{"compound": "Ga2B2N3Sb", "space_group": "R3m, no. 160", "method": "DFT-PBEsol", "cell volume per atom [Å^3/atom]": 11.7}